Ca2IrO4 (I41/acd) was studied in DFT-r2SCAN, where its minimum Ir–O interatomic distance equals 1.97 Å and its minimum Ca–O interatomic distance equals 2.26 Å.
Within DFT-r2SCAN, ZrCu4Ge2 (P42/mnm) is found to have a minimum Cu–Ge interatomic distance of 2.41 Å and a minimum Zr–Ge interatomic distance of 2.89 Å.
Within DFT-r2SCAN, Sr2Mn2Ni15 (R-3m) is found to have a smallest nickel–nickel separation d_min of 2.39 Å, a smallest manganese–manganese separation d_min of 2.52 Å and a minimum Sr–Mn interatomic distance of 3.01 Å.
Within DFT-r2SCAN, HfZr2C3 (C2/m) is found to have a minimum Hf–C interatomic distance of 2.33 Å and a minimum Zr–C interatomic distance of 2.34 Å.
Within r2SCAN+rVV10, Cm4O3Br4 (Pmm2) is found to have a shortest Cm–O bond length of 2.27 Å and a shortest Cm–Br bond length of 3.15 Å.
Within r2SCAN+rVV10, C13H12N4O2 (P21/m) is found to have a minimum H–N interatomic distance of 1.02 Å, a minimum C–H interatomic distance of 1.08 Å, a minimum C–O interatomic distance of 1.23 Å, a minimum C–N interatomic distance of 1.29 Å and a smallest carbon–carbon separation d_min of 1.38 Å.
SrCa2Pd2 (P4/mbm) was studied in DFT-r2SCAN, where its smallest palladium–palladium separation d_min equals 2.82 Å, its minimum Ca–Pd interatomic distance equals 3.08 Å and its minimum Sr–Pd interatomic distance equals 3.15 Å.
Within r2SCAN+rVV10, SrAg2Br4 (C2/m) is found to have a minimum Ag–Br interatomic distance of 2.64 Å and a minimum Sr–Br interatomic distance of 3.03 Å.
Within r2SCAN+rVV10, C11H7ClO3 (P-1) is found to have a minimum C–H interatomic distance of 1.08 Å, a minimum C–O interatomic distance of 1.21 Å, a smallest carbon–carbon separation d_min of 1.37 Å and a minimum C–Cl interatomic distance of 1.73 Å.
Within r2SCAN+rVV10, InGa5I6 (C2/m) is found to have a minimum Ga–I interatomic distance of 3.19 Å and a minimum In–I interatomic distance of 3.36 Å.
Within r2SCAN+U, Ca2CrMoO6 (P21/c) is found to have a minimum Mo–O interatomic distance of 1.92 Å, a minimum Cr–O interatomic distance of 1.97 Å and a minimum Ca–O interatomic distance of 2.31 Å.
RbAgPaSe3 (Cmcm) was studied in r2SCAN+rVV10, where its minimum Ag–Se interatomic distance equals 2.60 Å, its minimum Pa–Se interatomic distance equals 2.90 Å and its minimum Rb–Se interatomic distance equals 3.42 Å.
Within r2SCAN+U, FeSc(AsO4)2 (I-4m2) is found to have a minimum As–O interatomic distance of 1.68 Å, a minimum Fe–O interatomic distance of 2.09 Å and a minimum Sc–O interatomic distance of 2.11 Å.
La2CuAg (Amm2) was studied in DFT-r2SCAN, where its minimum Cu–Ag interatomic distance equals 2.83 Å, its minimum La–Ag interatomic distance equals 3.10 Å and its minimum La–Cu interatomic distance equals 3.11 Å.
KBiCu2F8 (I422) was studied in DFT-r2SCAN, where its minimum Cu–F interatomic distance equals 1.89 Å, its minimum Bi–F interatomic distance equals 2.36 Å and its minimum K–F interatomic distance equals 2.63 Å.
Within r2SCAN+rVV10, Ba5SnTe6 (C2/m) is found to have a minimum Sn–Te interatomic distance of 3.33 Å and a minimum Ba–Te interatomic distance of 3.45 Å.
K2NaScI6 (R3) was studied in r2SCAN+rVV10, where its minimum Sc–I interatomic distance equals 2.89 Å, its minimum Na–I interatomic distance equals 3.11 Å and its minimum K–I interatomic distance equals 3.46 Å.
Within DFT-r2SCAN, CrPd14Bi (P4/mmm) is found to have a smallest palladium–palladium separation d_min of 2.76 Å, a minimum Cr–Pd interatomic distance of 2.77 Å and a minimum Pd–Bi interatomic distance of 2.81 Å.
Within DFT-r2SCAN, PtAuIn4 (P4/mmm) is found to have a minimum Pt–In interatomic distance of 2.78 Å and a minimum Au–In interatomic distance of 2.84 Å.
Within r2SCAN+rVV10, Ba3Ac2UAs6 (C2/m) is found to have a minimum U–As interatomic distance of 2.82 Å, a minimum Ac–As interatomic distance of 3.17 Å and a minimum Ba–As interatomic distance of 3.27 Å.
Within DFT-r2SCAN, InSn3 (I4/mmm) is found to have a minimum In–Sn interatomic distance of 3.30 Å and a smallest tin–tin separation d_min of 3.30 Å.
Ir6ZnAl5 (Cmmm) was studied in DFT-r2SCAN, where its minimum Ir–Al interatomic distance equals 2.57 Å and its minimum Ir–Zn interatomic distance equals 2.60 Å.
YPd4CuGa2 (R-3m) was studied in DFT-r2SCAN, where its minimum Pd–Cu interatomic distance equals 2.47 Å, its minimum Pd–Ga interatomic distance equals 2.58 Å and its minimum Y–Pd interatomic distance equals 2.94 Å.
Ca2AgBiSe4 (P2/m) was studied in r2SCAN+rVV10, where its minimum Bi–Se interatomic distance equals 2.92 Å, its minimum Ag–Se interatomic distance equals 2.93 Å and its minimum Ca–Se interatomic distance equals 2.93 Å.
BaPt2SnSb (P21/m) was studied in DFT-r2SCAN, where its minimum Pt–Sb interatomic distance equals 2.71 Å, its minimum Pt–Sn interatomic distance equals 2.72 Å and its minimum Ba–Pt interatomic distance equals 3.21 Å.
Within DFT-r2SCAN, Sc5HfGa6 (Immm) is found to have a minimum Sc–Ga interatomic distance of 2.86 Å and a minimum Hf–Ga interatomic distance of 2.89 Å.
Within DFT-r2SCAN, Ni2Be4Si (P63mc) is found to have a smallest beryllium–beryllium separation d_min of 2.05 Å, a minimum Ni–Be interatomic distance of 2.11 Å and a minimum Ni–Si interatomic distance of 2.37 Å.
Within r2SCAN+rVV10, Ti2Se3S (Pm) is found to have a minimum Ti–S interatomic distance of 2.41 Å and a minimum Ti–Se interatomic distance of 2.54 Å.
Mn2FeRuN4 (P1) was studied in DFT-r2SCAN, where its minimum Fe–N interatomic distance equals 1.89 Å, its minimum Mn–N interatomic distance equals 1.91 Å and its minimum Ru–N interatomic distance equals 1.91 Å.
Within DFT-r2SCAN, Ca2Ag5Ga3 (Cmc21) is found to have a minimum Ag–Ga interatomic distance of 2.57 Å and a minimum Ca–Ag interatomic distance of 3.03 Å.
Fr2KMo3F12 (R-3m) was studied in r2SCAN+U, where its minimum Mo–F interatomic distance equals 2.03 Å, its minimum K–F interatomic distance equals 2.69 Å and its minimum Fr–F interatomic distance equals 3.02 Å.
Within DFT-r2SCAN, Ca3AlO (Pm-3m) is found to have a minimum Ca–O interatomic distance of 2.41 Å and a minimum Ca–Al interatomic distance of 3.41 Å.